First-principles data

compound  symmetry  theory  crystallographic density D_x [g/cm³]  signed distance to the hull of all other phases (positive above) [meV per atom]  atomisation energy per atom [eV/atom]  N(E_F) [per eV per atom]
Ba3Pd2Te  Pmmn  r²SCAN+rVV10  5.97  79  4.01  0.07